DFT results

At the PET-MAD-S 1.6 (machine-learned potential) level, B$_{8}$N$_{7}$P (No. 8) (uniaxial [100] strain of +0.8%) shows a strain energy of 1.008 meV atom⁻¹ and a longitudinal stress in uniaxial tension (+) or compression (−) of 6.150 GPa.

At the MACE-MPA-0 (machine-learned potential) level, IrO$_{2}$ (No. 136) (uniaxial [001] strain of +1%) shows a strain energy of 1.182 meV atom⁻¹ and a longitudinal stress in uniaxial tension (+) or compression (−) of 3.427 GPa.

According to AM05, NbP (I41md) (+3% biaxial strain in the (110) plane, other dimensions held) has a strain energy of 39.65 meV atom⁻¹ and an avg. in-plane stress (+ = tension) of 12.91 GPa.

At the revPBE level, InAlBi$_{2}$ (No. 115) ((001)-plane biaxial strain: +2.4%) shows a strain energy of 5.948 meV atom⁻¹ and an avg. in-plane stress (+ = tension) of 1.071 GPa.

According to PET-OMat-S (machine-learned potential), RhPt (R-3m) (+2.25% shear strain between [0001] and [11-20]) has a strain energy of 2.244 meV atom⁻¹ and a τ of 2.157 GPa.

At the PET-OMat-S (machine-learned potential) level, HfTi$_{3}$O$_{8}$ (No. 12) (uniaxial [001] strain of +1.6%) shows a strain energy of 1.353 meV atom⁻¹ and a longitudinal stress in uniaxial tension (+) or compression (−) of 2.538 GPa.

At the PET-OMat-S (machine-learned potential) level, In$_{3}$Ga$_{2}$Al$_{2}$P$_{7}$ (No. 160) ((10$\bar{1}$0)-plane biaxial strain: +1.2%) shows a strain energy of 2.820 meV atom⁻¹ and an avg. in-plane stress (+ = tension) of 1.619 GPa.

According to MACE-MPA-0 (machine-learned potential), In4TeSeS2 (Pm) (-0.75% biaxial strain in the (001) plane) (remark: doubtful: it relaxed to a cell whose proportions differ from the given one's by over 8%) has a strain energy of 0.385 meV atom⁻¹ and an avg. in-plane stress (+ = tension) of -0.290 GPa.

At the MACE-MPA-0 (machine-learned potential) level, alpha-WSi$_{2}$ (uniaxial [100] strain of -2%) shows a strain energy of 7.423 meV atom⁻¹ and a longitudinal stress in uniaxial tension (+) or compression (−) of -8.669 GPa.

According to r²SCAN, wolframite-type MgWO$_{4}$ (+1.6% biaxial strain in (100), no Poisson relaxation) has a strain energy of 5.590 meV atom⁻¹ and an avg. in-plane stress (+ = tension) of 5.440 GPa.

According to r²SCAN, Sn2ZrTiO6 (Pmm2) (+3% uniaxial strain along [010]) has a strain energy of 5.131 meV atom⁻¹ and a longitudinal stress in uniaxial tension (+) or compression (−) of 4.156 GPa.

According to rigid-ion Morse (force field), delafossite ScCuO$_{2}$ (No. 166) (uniaxial ε_[0001] = +2.4%, ε$_{⊥}$ = 0) has a strain energy of 10.94 meV atom⁻¹ and a longitudinal stress in uniaxial tension (+) or compression (−) of 11.00 GPa.

At the DFT-LDA level, ZrTiO$_{4}$ (No. 8) (uniaxial [010] strain of +1.6%) shows a strain energy of 1.961 meV atom⁻¹ and a longitudinal stress in uniaxial tension (+) or compression (−) of 3.006 GPa.

According to PET-OMat-S (machine-learned potential), HfTiO$_{4}$ (No. 13) (+1.6% biaxial strain in (001), no Poisson relaxation) has a strain energy of 7.991 meV atom⁻¹ and an avg. in-plane stress (+ = tension) of 6.837 GPa.

According to r²SCAN, Sn$_{2}$Si$_{4}$C$_{5}$Ge (No. 8) (strained +4.5% in shear between [010] and [100]) has a strain energy of 8.319 meV atom⁻¹ and a τ of 4.345 GPa.

According to rSCAN, Ti$_{2}$Pt$_{2}$GeSi (No. 160) ((0001)-plane biaxial strain: +1.6%) (remark: doubtful: it includes the strain energy of another functional's geometry) has a strain energy of 14.37 meV atom⁻¹.